Compound & Space group & Case & Method & Remark & Principal ⁶⁹Ga hyperfine value (smallest in size) [MHz] & Principal ⁶⁹Ga hyperfine value (middle in size) [MHz] & Principal ⁶⁹Ga hyperfine value (largest in size) [MHz] \\
\hline
wurtzite GaN & P63mc & As on N's site next to F on N's site, charge +1, spin 1/2, about C1 symmetry, nucleus: Ga with 4 N at 1.94 to 1.96 Å, 3.15 Å from the atom with the most spin & HSE06 & this charge is never the stable one; the isotropic part lacks core polarization & 41.6 & 42.2 & 51.2 \\